Computed values

According to DFT-HSE06, trivalent Si center back-bonded to two Si atoms and one O atom near the Si(001)/HfSiO4 interface (0.7 Å into the Si from interface 1, the upper (001) face of Si against HfSiO4, total charge 0, reaction: Si• + H2O → Si-OH + H) (remark: one path at one site in one model; the released atom ends up bonded, not free; not checked against measurements) has an energy of the final state with respect to the neutral dangling bond plus free H2O of -0.51 eV.